First-principles data

According to DFT (PBEsol), Be₁₂Zr (I4/mmm, tetragonal) has a density of states within about 0.4 eV of the Fermi level of 0.188 states/eV per atom.

According to SCAN, Hf₂N₆TaZr₃ (P3m1, trigonal) (-4.5% biaxial strain in the (0001) plane) has a density of states within about 0.4 eV of the Fermi level of 0.310 states/eV per atom.

At the DFT (PBEsol) level, FeCo2Pt (Cm) (+1.5% uniaxial strain along [001]) shows a density of states within about 0.4 eV of the Fermi level of 1.078 states/eV per atom, a spin polarisation near the Fermi level of -60.84 % and a largest spin moment on one atom of 2.864 μB.

According to DFT (PBE), TiZn2 (P63/mmc) has a density of states within about 0.4 eV of the Fermi level of 0.671 states/eV per atom, a spin polarisation near the Fermi level of -11.92 % and a largest spin moment on one atom of 0.896 μB.

According to DFT (PBE), Hf3Ta2NbC6 (C2/m) (+2% biaxial strain in the (001) plane) has a density of states within about 0.4 eV of the Fermi level of 0.294 states/eV per atom, an energy relative to the unstrained cell of 16.23 meV/atom and a mean in-plane stress, positive in tension of 10.74 GPa.

According to RPBE, HfN₄Zr₃ (P-3m1, trigonal) (P-3m1 order with 12% unlike pairs) has a density of states within about 0.4 eV of the Fermi level of 0.279 states/eV per atom and an energy relative to the P-6m2 order of 0.436 meV/atom.

According to DFT (PBE), Ni5Ge3 (C2/c) has a density of states within about 0.4 eV of the Fermi level of 0.528 states/eV per atom.

According to LAK, C₂NbTa (P-6, hexagonal) (on the lattice of TaNbN2) has a density of states within about 0.4 eV of the Fermi level of 0.435 states/eV per atom.

At the DFT-LDA level, SrMnSO2 (P4/mmm) shows a density of states within about 0.4 eV of the Fermi level of 0.349 states/eV per atom and a largest spin moment on one atom of 2.337 μB.

At the r2SCAN+D3(BJ) level, C₃Ge₄Si₅ (P3m1, trigonal) (remark: doubtful) shows a density of states within about 0.4 eV of the Fermi level of 0.122 states/eV per atom.

According to optB88-vdW, W3MoSe2Te6 (Pm) has a density of states within about 0.4 eV of the Fermi level of 0.281 states/eV per atom.

According to r2SCAN meta-GGA, CN₇Ta₈ (Pm, monoclinic) has a density of states within about 0.4 eV of the Fermi level of 0.234 states/eV per atom.

At the DFT (PBE) level, As₂Ga₃In₃N₄ (P3m1, trigonal) (+0.5% biaxial strain in the (10-10) plane) shows a density of states within about 0.4 eV of the Fermi level of 0.083 states/eV per atom, an energy relative to the unstrained cell of 0.464 meV/atom and a mean in-plane stress, positive in tension of 0.870 GPa.

At the DFT (PBE) level, C₂ScTa (R-3m, rhombohedral) shows a density of states within about 0.4 eV of the Fermi level of 0.156 states/eV per atom.

According to r2SCAN+D3(BJ), Janus PtSSe (P3m1 order with 50% unlike pairs) (remark: doubtful) has a density of states within about 0.4 eV of the Fermi level of 0.146 states/eV per atom.

At the DFT-LDA level, Al₂FeLa₃O₉ (Cmmm, orthorhombic) shows a density of states within about 0.4 eV of the Fermi level of 0.213 states/eV per atom and a spin polarisation near the Fermi level of -76.45 %.

According to PBE+SOC, C₂SiTa (P3m1, trigonal) has a density of states within about 0.4 eV of the Fermi level of 0.305 states/eV per atom.

At the DFT (PBE) level, Cr₄MgO₈ (F-43m, cubic) (spins alternating (001) planes) (remark: doubtful) shows a density of states within about 0.4 eV of the Fermi level of 0.631 states/eV per atom.

According to LAK, Co8SiGe3 (P-6m2) (at 7.5 GPa) has a density of states within about 0.4 eV of the Fermi level of 0.832 states/eV per atom.

According to DFT (PBEsol), Mo₂N₆NbZr₃ (Cm, monoclinic) (-1% biaxial strain in the (010) plane) has a density of states within about 0.4 eV of the Fermi level of 0.297 states/eV per atom, an energy relative to the unstrained cell of 4.315 meV/atom and a mean in-plane stress, positive in tension of -6.090 GPa.

According to r2SCAN meta-GGA, Mo₃Si₈W (C2/m, monoclinic) (+0.8% biaxial strain in the (001) plane) has a density of states within about 0.4 eV of the Fermi level of 0.099 states/eV per atom, an energy relative to the unstrained cell of 2.728 meV/atom and a mean in-plane stress, positive in tension of 4.155 GPa.

According to DFT (PBEsol), O₄TaTi (I4₁md, tetragonal) has a density of states within about 0.4 eV of the Fermi level of 0.469 states/eV per atom, a spin polarisation near the Fermi level of 55.95 % and a largest spin moment on one atom of 0.565 μB.

At the DFT (PBE) level, Hf3ZrNb2N6 (P3m1) (-3% biaxial strain in the (0001) plane, other dimensions held) shows a density of states within about 0.4 eV of the Fermi level of 0.312 states/eV per atom, an energy relative to the unstrained cell of 44.30 meV/atom and a mean in-plane stress, positive in tension of -21.28 GPa.

According to DFT (PBEsol), PbSi5C5Sn (Cm) (on the lattice of GeSi5C5Sn) has a density of states within about 0.4 eV of the Fermi level of 0.185 states/eV per atom.